Calculated properties

Task: estimate the PBEsol result for La-substituted polar orthorhombic HfO2 with La on 6.25% of cation sites and 1.56% of the O sites vacant to compensate it (film orientation (111), biaxial strain +2%, alloy model: one Hf30La2O63 SQS, domain state: single, tensor axes: 1 = long axis, 3 = P direction from the fluorite reference) (remark: not checked against measurements).
Answer: 33 component of the piezoelectric stress tensor e -1.57 C/m2, 31 component of the piezoelectric stress tensor e -2.87 C/m2, 32 component of the piezoelectric stress tensor e -1.96 C/m2, 15 component of the piezoelectric stress tensor e -0.51 C/m2 and 24 component of the piezoelectric stress tensor e 0.62 C/m2

Task: estimate the rev-vdW-DF2 result for CH3CH(CH3)NH adsorbed on the Ni/Si termination of NiSi(111) (remark: this method missed its lab check).
Answer: energy of formation from CH4(g), NH3(g) and H2(g) 0.76 eV

Q: What does PBEsol give for the band of the O-H stretch of weakly hydrogen-bonded OH bonded to three Mg (3 modes per cell) at the reacting site after the step O-H* + HfCl4 → O-HfCl3* + HCl on hydroxylated MgO(111), with 13.1 bridging OH per nm² (supercell cross-section 0.9 nm²) (remark: not checked against measurements; the product may have lower forms; rough, from few k-points)?
A: The IR intensity per cell summed over both in-plane directions is 840 km/mol.

Q: What does r2SCAN give for KNb4O5F (P4/mmm, No. 123) (crystal structure from r2SCAN)?
A: The Sharvin conductance per unit area through the (001) plane is 0.0746 ×10¹⁵ S/m², the Sharvin conductance per unit area through the (100) plane is 0.280 ×10¹⁵ S/m², the Sharvin conductance per unit area through the (110) plane is 0.250 ×10¹⁵ S/m², the Sharvin conductance per unit area through the (101) plane is 0.252 ×10¹⁵ S/m² and the Sharvin conductance per unit area through the (111) plane is 0.239 ×10¹⁵ S/m².

Q: What does RPBE on r²SCAN+rVV10 geometries give for one Ga atom on free-standing monolayer 1T-HfS2 with two S vacancies, one in each face and as close as they can be (remark: the same calculation in r2SCAN+rVV10 missed its lab check; may not be converged)?
A: The saddle-point energy for passing through, measured from the free-atom limit is -0.99 eV and the saddle-point energy for permeation through the sheet, relative to an adatom on the pristine sheet is 0.84 eV.

Q: What does HSE06-D3(BJ)//r²SCAN+rVV10 give for the reaction imidazole → N2C3H3* + H* (by N-H scission, opening one of the surface's Si-O bonds) on methylated amorphous SiO2 with 2.8 × 10¹⁴ Si-CH3/cm² and 1.4 × 10¹⁴ OH/cm² (SiOCH model) (simulation cell cross-section 1.45 nm²) (remark: r2SCAN+rVV10 missed its lab check on barriers; a lower path may exist; one patch of a glass that a learned potential made; the slab may have a lower form)?
A: The activation barrier relative to the adsorbed state is 2.67 eV and the transition-state energy relative to the separated reactants is 1.54 eV.

Q: What does ωB97M-V//r²SCAN+rVV10 with a CCSD(T) cluster correction give for the reaction N-H* + N-SiH2I* → (N)2SiH2* + HI (later ligand exchange; following N-H* + SiH2I2 → N-SiH2I* + HI; the grafted Si is bonded to one NH of the surface) on β-Si3N4(0001) with 6.0 NH2 and 6.0 NH per nm² (1.50 nm² cell) (remark: not checked against measurements)?
A: The energy change of reaction, final state = separated products is 0.93 eV, the ΔE(ads. products), pre-desorption reaction energy is 0.04 eV and the desorption energy of the volatile product is 0.90 eV.

Q: What does CCSD(T)//ωB97X-D3(BJ) give for the ligand redistribution WOF4(g) + AlH(CH3)2(g) → WH(O)F3(g) + Al(CH3)2F(g) (remark: not checked against measurements)?
A: The enthalpy of reaction at 298 K is -67.1 kJ mol⁻¹.